Simulation summary

1. InS [P6₃/mmc], input structure in space group P63/mmc: HSE06 calculated energy gap 1.65 eV; vs lab value: InS (orthorhombic, Pnnm): band gap = 2.07 eV (4.2 K)
2. Ga₂AlN₃ [Cm], +3% biaxial strain parallel to (100): PBEsol m_h* (harmonic average over directions) 0.484 m0, E_strain 21.41 meV atom⁻¹, average in-plane stress (tensile positive) 10.13 GPa
3. Ta9Re4Co [P63/mmc]: PBE highest spin magnetic moment among all atomic sites 0.000 μB
4. Mg₃Cd₃Zn₂O₈ [Pmm2]: SevenNet-l3i5 (machine-learned potential) cell volume per atom 11.3 A^3/atom
5. ZnSnN₂ [R3̄m]: TPSS calculated energy gap 0.48 eV
6. rock-salt SrTe [Fm-3m], +2.4% uniaxial strain along [001]: PBE ρ 4.621 g/cc, average nearest-neighbor distance 3.352 Å, d_min(Sr–first shell) 3.352 Å, longest Sr–X distance (X = first-shell neighbor) 3.442 Å, average transverse strain -0.298 %; vs lab value: unstrained SrTe (rock-salt, Fm-3m): density = 4.83 g/cm³
7. AlInGa₂As₄ [P4̄m2]: MACE-MPA-0 (machine-learned potential) cell volume per atom 25.1 A^3/atom
8. Mg2ZnO3 [P3m1], P3m1 order with 33% unlike pairs: BLYP calculated energy gap 2.32 eV
9. CdCo5O6 [P3m1], at 8 GPa: PBE cell volume per atom 11.7 A^3/atom
10. Sn₃N₄ [P31c]: PET-OMat-S (machine-learned potential) cell volume per atom 17.4 A^3/atom
11. Ca₂Zr₂Se₃Te₃ [Amm2], in the unit cell of Pb₂Zr₂Se₃Te₃: r2SCAN+rVV10 density of states within about 0.2 eV of the Fermi energy 0.179 states/eV per atom
12. WMo₃S₄Se₄ [Pm], -2% biaxial strain parallel to (001): PET-OMAD-S+D3(BJ) (machine-learned potential) cell volume per atom 17.1 A^3/atom
13. BaPbSn2O6 [P4/mmm]: MS2 (remark: doubtful: it includes the strain energy of another functional's geometry) E_f -2.00 eV atom⁻¹
14. WS₂ [P6₃/mmc]: HSE06@PBE calculated energy gap 1.35 eV; vs lab value: band gap = 1.4 eV (bulk, indirect)
15. InGaAlN₃ [P3m1]: PBE0 calculated energy gap 2.61 eV
16. TiSiC₂ [P3m1]: PW91 (remark: doubtful: it includes the strain energy of another functional's geometry) E_f -0.19 eV atom⁻¹